We ran WC on an Y₆AsSe₅(010) slab (C2/m) (slab thickness = 18.1 Å) (remark: doubtful: it includes the strain energy of another functional's geometry) and found that its surface energy is 1.01 J/m2.